First-principles data

Q: What does r²SCAN+rVV10 give for NaPbIrH₆ in F4̄3m, no. 216?
A: The mean electron effective mass is 0.48 m_e.